r2SCAN + spin-orbit coupling predicts that n-type conduction in tetragonal In3CuP2S2 (P-4m2, No. 115) (remark: The undoped crystal's own electrons and holes change the coefficient by 10 μV/K or more up to 10¹⁸ per cm³ at 600 K and up to 10¹⁹ at 900 K, and the second set's often at heavier doping and lower temperature too. Those values hang on the gap, and on giving electrons and holes the same relaxation time. r2SCAN usually makes a gap too narrow. HSE06 gives these bands a gap of 1.02 eV) has a maximum PF/τ at 900 K with a Seebeck coefficient of at least 100 μV/K in magnitude of 5.7 ×10¹⁰ W/(m K² s).

r2SCAN + spin-orbit coupling gives holes in CdZnTe2 (Cm) a largest ratio of power factor to scattering time at 300 K of 5.6 ×10¹⁰ W/(m K² s), a largest ratio of power factor to scattering time at 600 K of 16 ×10¹⁰ W/(m K² s) and a largest ratio of power factor to scattering time at 900 K of 30 ×10¹⁰ W/(m K² s).